First-principles data

| Crystal | Space group | Theory | net magnetic moment μ [Bohr magnetons per atom] |
|---|---|---|---|
| Fe6 La1 Na1 Pt2 Sb24 | R3̄ | r2SCANh | 0.0 |
| As1 Y1 | F4̄3m | r2SCAN | 0.0 |
| Bi2 F4 Hg4 O4 Ta1 | P1̄ | r2SCAN+rVV10 | 0.0 |
| Te5 Ti1 | Cmcm | rev-vdW-DF2 | 0.0 |